Simulation summary

With DD-RSH-CAM, we obtain for Ga3AlSiO8 (Cm) a calculated widest gap near the Fermi level of 7.007 eV and a calculated gap between filled and empty levels of 7.007 eV.